{"compound": "gallium monoarsenide", "space_group": "F-43m, cubic", "system": "ordered alloy with Al substituting for 1 of 4 Ga atoms, P-43m Ga3AlAs4 cell, zero net charge, (111)[11-2] shear deformation with all other strains free to relax", "method": "r2SCAN", "length of the most stretched Ga–As bond at 38.5% shear strain [Å]": 2.552, "length of the most stretched Ga–As bond at 42% shear strain [Å]": 2.562, "length of the most stretched Ga–As bond at 45.5% shear strain [Å]": 2.573, "length of the most stretched Ga–As bond at 49% shear strain [Å]": 2.583}